Calculated properties

According to HSE06, a neutral Ir antisite on the In site (Ir_In) in In4Ir4Ba3 [I-42m, no. 121] (relative to the pure elements, supercell of 33 atoms) (remark: doubtful: it includes the strain energy of another functional's geometry) has an E_form of 1.19 eV.
At the AM05 level, a neutral S vacancy (V_S) (site 2 of 2) in CuNa2CsS2 [I4mm, no. 107] (relative to the pure elements, supercell of 30 atoms) (remark: doubtful: it includes the strain energy of another functional's geometry) shows an E_form of 3.86 eV.